{"formula": "Ba5SbP2", "sg": "No. 140", "xc": "r2SCAN+rVV10", "electric field gradient V_zz at Sb [×10²¹ V/m²]": -0.72, "quadrupole asymmetry parameter for antimony": 0.00, "size of the Sb NMR quadrupolar coupling C_Q [MHz]": 9.45, "highest nuclear quadrupole resonance frequency of antimony [MHz]": 2.84, "electric field gradient V_zz at P [×10²¹ V/m²]": 0.99, "quadrupole asymmetry parameter for phosphorus": 0.94}
{"formula": "Li2FeP2O7", "sg": "No. 4", "xc": "r2SCAN+U", "electric field gradient V_zz at Fe [×10²¹ V/m²]": 20.4, "quadrupole asymmetry parameter for iron": 0.17}